Computed values

Within r²SCAN, an O atom (bonded to 3 In; 3.06 Å from the defect) at an O vacancy holding one H (charge +1; as H on metal; the missing O was bonded to 2 In and 1 Ga; nearest metals Ga at 2.0 Å, In at 2.3 Å, In at 2.7 Å, Zn at 3.7 Å and Ga at 3.8 Å) in amorphous oxide with a metal composition of In:Ga:Zn = 10:1:1 (remark: such values missed their lab check; a learned potential made the glass) is found to have a ¹⁷O NMR quadrupolar coupling parameter C_Q of 5.42 MHz and an asymmetry parameter η of the electric field gradient tensor of 0.36.
An O atom (bonded to 4 In at 2.08 to 2.23 Å) in amorphous In-Zn oxide (In:Zn = 2:1) (defect-free, quenched sample 4) was studied in r2SCAN with semicore states (remark: such values missed their lab check; a learned potential made the glass), where its ¹⁷O NMR quadrupolar coupling parameter C_Q equals 1.60 MHz.
An O atom (bonded to 2 Ga and 2 Zn; to 1 Ga and 2 Zn without the defect; 2.95 Å from the defect) at interstitial H (charge -1; as H on metal; nearest metals Ga at 1.5 Å, Ga at 2.6 Å, Zn at 2.9 Å, Zn at 3.0 Å and Ga at 3.1 Å) in amorphous gallium zinc oxide with an atomic Ga:Zn ratio of 1:2 was studied in r²SCAN (remark: such values missed their lab check; a learned potential made the glass; usually not the lowest form at this charge; includes a lasting rearrangement of the glass), where its ¹⁷O NMR quadrupolar coupling parameter C_Q equals 3.05 MHz and its asymmetry parameter η of the electric field gradient tensor equals 0.78.
An O atom (bonded to 3 In and 1 Zn at 2.04 to 2.27 Å) in amorphous oxide with a metal composition of In:Ga:Zn = 5:1:3 (quenched, defect-free, sample ID 6) was studied in r2SCAN with semicore states (remark: such values missed their lab check; a learned potential made the glass), where its ¹⁷O NMR quadrupolar coupling parameter C_Q equals 1.78 MHz.
An O atom (bonded to 4 In; 3.29 Å from the defect) at an O vacancy (charge +2; the missing O was bonded to 1 In and 2 Ga; nearest metals Ga at 2.1 Å, Ga at 2.2 Å, In at 2.3 Å, Ga at 3.2 Å and In at 3.5 Å) in amorphous indium gallium oxide with an atomic In:Ga ratio of 2:1 was studied in r²SCAN (remark: such values missed their lab check; a learned potential made the glass), where its ¹⁷O NMR quadrupolar coupling parameter C_Q equals 1.80 MHz and its asymmetry parameter η of the electric field gradient tensor equals 0.78.
An O atom (bonded to 1 In and 3 Zn; 2.85 Å from the defect) at an O vacancy holding one H (charge -1; as H on metal; the missing O was bonded to 1 In and 3 Zn; nearest metals Zn at 1.9 Å, Zn at 2.1 Å, In at 2.3 Å, Zn at 2.4 Å and Zn at 2.8 Å) in amorphous indium zinc oxide with an atomic In:Zn ratio of 1:2 was studied in r²SCAN (remark: such values missed their lab check; a learned potential made the glass; it may ionize in a larger cell; metals trap two of the electrons, and in HSE06 such forms are almost never as stable as charge +1), where its ¹⁷O NMR quadrupolar coupling parameter C_Q equals -1.47 MHz and its asymmetry parameter η of the electric field gradient tensor equals 0.57.
An O atom (bonded to 3 Ga; 2.71 Å from the defect) at interstitial H (charge -1; as a hydroxyl; nearest metals Ga at 2.3 Å, Ga at 2.5 Å, Ga at 2.6 Å, Ga at 2.7 Å and Ga at 2.9 Å) in amorphous indium gallium oxide with an atomic In:Ga ratio of 1:5 was studied in r²SCAN (remark: such values missed their lab check; a learned potential made the glass; metals trap two of the electrons, and in HSE06 such forms are almost never as stable as charge +1; includes a lasting rearrangement of the glass), where its ¹⁷O NMR quadrupolar coupling parameter C_Q equals 6.46 MHz and its asymmetry parameter η of the electric field gradient tensor equals 0.06.
An O atom (bonded to 1 Ga and 3 Zn at 1.86 to 2.08 Å) in amorphous In-Ga-Zn oxide (In:Ga:Zn = 2:1:3) (defect-free, quenched sample 5) was studied in r2SCAN with semicore states (remark: such values missed their lab check; a learned potential made the glass), where its ¹⁷O NMR quadrupolar coupling parameter C_Q equals -2.43 MHz.
Within r²SCAN, an O atom (bonded to 1 Ga and 2 Zn; 2.90 Å from the defect) at interstitial H (charge -1; as a hydroxyl; nearest metals Ga at 2.5 Å, Zn at 2.5 Å, Zn at 2.5 Å, Zn at 2.6 Å and Ga at 2.7 Å) in amorphous gallium zinc oxide with an atomic Ga:Zn ratio of 2:1 (remark: such values missed their lab check; a learned potential made the glass; metals trap two of the electrons; includes a lasting rearrangement of the glass) is found to have a ¹⁷O NMR quadrupolar coupling parameter C_Q of 4.08 MHz and an asymmetry parameter η of the electric field gradient tensor of 0.15.
An O atom (bonded to 3 Ga; 3.33 Å from the defect) at interstitial H (charge +1; as a hydroxyl; nearest metals Ga at 2.3 Å, Zn at 2.4 Å, Zn at 2.8 Å, Ga at 3.0 Å and Ga at 3.3 Å) in amorphous gallium zinc oxide with an atomic Ga:Zn ratio of 5:1 was studied in r²SCAN (remark: such values missed their lab check; a learned potential made the glass), where its ¹⁷O NMR quadrupolar coupling parameter C_Q equals 5.42 MHz and its asymmetry parameter η of the electric field gradient tensor equals 0.48.
An O atom (bonded to 1 In and 2 Ga; 3.52 Å from the defect) at interstitial H (charge +1; as a hydroxyl; nearest metals Ga at 2.3 Å, Zn at 2.5 Å, In at 2.6 Å, Ga at 3.0 Å and In at 3.2 Å) in amorphous oxide with a metal composition of In:Ga:Zn = 2:3:1 was studied in r²SCAN (remark: such values missed their lab check; a learned potential made the glass), where its ¹⁷O NMR quadrupolar coupling parameter C_Q equals 5.06 MHz and its asymmetry parameter η of the electric field gradient tensor equals 0.26.
An O atom (bonded to 1 In and 3 Ga; 2.81 Å from the defect) at interstitial H (charge -1; as H on metal; nearest metals Ga at 1.6 Å, Ga at 2.1 Å, In at 3.1 Å, Ga at 3.3 Å and Ga at 3.4 Å) in amorphous oxide with a metal composition of In:Ga:Zn = 1:4:1 was studied in HSE06 on r2SCAN geometries (remark: such values missed their lab check; a learned potential made the glass; usually not the lowest form at this charge; includes a lasting rearrangement of the glass), where its ¹⁷O NMR quadrupolar coupling parameter C_Q equals -2.61 MHz.